Crystal & Space group & Case & Theory & Remark & Result \\
\hline
Ta2ZrTiSi4 & Pm & on the lattice of Hf2ZrTiSi4 & r2SCAN & - & average DOS within approximately ±0.2 eV of the Fermi level 0.489 states/eV per atom \\
Mo8Ru & I4/mmm, no. 139 & - & LDA & - & average DOS within approximately ±0.2 eV of the Fermi level 0.916 states/eV per atom \\
Ta2CoSi2 & P4/mbm, no. 127 & - & TM & - & average DOS within approximately ±0.2 eV of the Fermi level 0.737 states/eV per atom \\
HfZr4Hg & P4/mmm, no. 123 & on the lattice of HfZr4Zn & LDA & - & average DOS within approximately ±0.2 eV of the Fermi level 0.956 states/eV per atom \\
Sc3Zr2Co2 & C2/m, no. 12 & at 4 GPa & PBEsol & - & average DOS within approximately ±0.2 eV of the Fermi level 1.077 states/eV per atom \\
VMn2Si & P4/mmm, no. 123 & +1.5% biaxial strain in the (001) plane & PBEsol+SOC & - & average DOS within approximately ±0.2 eV of the Fermi level 0.795 states/eV per atom; largest single-site spin moment (m_max) 0.565 μ_B; max. abs. orbital moment on a single atom 0.011 μ_B \\
V7Rh & I4/mmm, no. 139 & -3% biaxial strain in the (001) plane & rMS-RPBEl & doubtful: the average over energy may be far from the value at the Fermi level itself, and can even change the other way & average DOS within approximately ±0.2 eV of the Fermi level 0.848 states/eV per atom \\
CoMnO2F2 & Cmmm, no. 65 & on the lattice of CrMnO2F2 & r2SCAN & - & average DOS within approximately ±0.2 eV of the Fermi level 0.307 states/eV per atom; spin polarization around the Fermi energy 9.72 %; largest single-site spin moment (m_max) 3.524 μ_B \\
CsCl-type LaSb & Pm-3m & - & r2SCAN & - & average DOS within approximately ±0.2 eV of the Fermi level 0.505 states/eV per atom; mean Fermi speed 3.563 10⁵ m/s \\
Ta2W3Nb2 & R-3m, no. 166 & - & WC & - & average DOS within approximately ±0.2 eV of the Fermi level 0.846 states/eV per atom \\
Ru3Pt5 & Cmmm, no. 65 & - & LDA & - & average DOS within approximately ±0.2 eV of the Fermi level 1.366 states/eV per atom \\
SrCa3Co2Ag2N2 & Fmmm, no. 69 & - & OFR2 & doubtful & average DOS within approximately ±0.2 eV of the Fermi level 0.491 states/eV per atom \\
ScAgZnAl & F-43m, no. 216 & on the lattice of ScCuZnAl & r2SCAN+rVV10 & - & average DOS within approximately ±0.2 eV of the Fermi level 0.262 states/eV per atom; mean Fermi speed 8.768 10⁵ m/s \\
Mg5Y & P4/mmm, no. 123 & - & PBEsol & - & average DOS within approximately ±0.2 eV of the Fermi level 0.566 states/eV per atom; ΔE relative to Cmmm 9.39 meV atom⁻¹ \\
K2LaRuO6 & Fm-3m, no. 225 & - & LDA (VWN) & - & average DOS within approximately ±0.2 eV of the Fermi level 0.454 states/eV per atom \\
TiSnTaS6 & P3m1 & - & r2SCAN+D3(BJ) & - & average DOS within approximately ±0.2 eV of the Fermi level 0.300 states/eV per atom \\